- MgF2(110), reaction Mg(Me2amd)2* → Mg vacancy + Mg(Me2amd)2(g) (Me2amd = N,N'-dimethylacetamidinate) at a top Mg atom (originally bonded to 5 F), 1.58 nm² cell: rev-vdW-DF2//r2SCAN+rVV10 (remark: not checked against measurements; a state may be metastable; crowded by its periodic images) desorption energy of the etching product 3.38 eV
- (101) facet of ZnF$_2$, reaction Zn(CH3)* + F* → Zn vacancy + ZnF(CH3)(g) at a top Zn atom (originally bonded to 5 F), 1.32 nm² cell: HSE06-D3(BJ)//r2SCAN+rVV10 (remark: not checked against measurements) desorption energy of the etching product 2.12 eV
- (-111) facet of HfF$_4$, reaction Hf(hfac)3* + F* → Hf vacancy + HfF(hfac)3(g) at a top Hf atom (originally bonded to 6 F), 1.78 nm² cell: ωB97M-V//r2SCAN+rVV10 (remark: not checked against measurements; a state may be metastable) desorption energy of the etching product 3.06 eV
- (01-12) facet of InF$_3$, reaction In(OH)3* → In vacancy + In(OH)3(g) at a top In atom (originally bonded to 6 F), 1.17 nm² cell: RPBE//r2SCAN+rVV10 (remark: not checked against measurements) desorption energy of the etching product 3.51 eV
- (110) facet of CuBr, reaction Cu(NH3)2* + Br* → Cu vacancy + CuBr(NH3)2(g) at a top Cu atom (originally bonded to 3 Br), 1.78 nm² cell: RPBE//r2SCAN+rVV10 (remark: not checked against measurements; a state is an ion pair, not a neutral adsorbed molecule; the whole slab distorted, so it may not be the real surface) desorption energy of the etching product 0.87 eV
- adsorbate-free CoO(100), reaction CoCl2(py)* + 2 H* (on O) → Co vacancy holding 2 H + CoCl2(py)(g) (py = pyridine) at a top Co atom (originally bonded to 5 O), 1.42 nm² cell: HSE06-D3(BJ)//r2SCAN+rVV10 (remark: not checked against measurements; a structure isn't fully relaxed) desorption energy of the etching product 3.19 eV
- chlorinated (-111) facet of m-HfO$_2$ carrying 9.2 Cl per square nanometre, reaction Hf(OiPr)4* → Hf vacancy + Hf(OiPr)4(g) at a top Hf atom (originally bonded to 4 O and 3 Cl), 1.31 nm² cell: HSE06-D3(BJ)//r2SCAN+rVV10 (remark: not checked against measurements; a state may be metastable; includes the strain of a crowded layer; may include a rearrangement of the surface) desorption energy of the etching product 2.44 eV
- amorphous-phase GaF$_3$, reaction Ga(NH3)2* + 3 F* → Ga vacancy + GaF3(NH3)2(g) at a top Ga atom (originally bonded to 5 F), 1.39 nm² cell: rev-vdW-DF2//r2SCAN+rVV10 (remark: not checked against measurements; one site of one small amorphous model) desorption energy of the etching product 3.20 eV
- (001) facet of SnF$_4$, reaction Sn(CH3COO)3* + F* → Sn vacancy + SnF(CH3COO)3(g) at a top Sn atom (originally bonded to 6 F), 1.65 nm² cell: RPBE//r2SCAN+rVV10 (remark: not checked against measurements) desorption energy of the etching product 0.67 eV
- PbF$_2$ (β polymorph), (111) surface, reaction PbH* + F* → Pb vacancy + PbHF(g) at a top Pb atom (originally bonded to 7 F), 1.35 nm² cell: ωB97M-V//r2SCAN+rVV10 (remark: not checked against measurements; may include a rearrangement of the surface; the vacancy's form may be peculiar to r2SCAN+rVV10) desorption energy of the etching product 2.33 eV
- fluorinated bixbyite In$_2$O$_3$(111), F areal density 3.4 × 10¹⁴ cm⁻², reaction In(OiPr)* + 2 F* → In vacancy + InF2(OiPr)(g) at a top In atom (originally bonded to 3 O and 3 F), 1.78 nm² cell: HSE06-D3(BJ)//r2SCAN+rVV10 (remark: not checked against measurements) desorption energy of the etching product 6.59 eV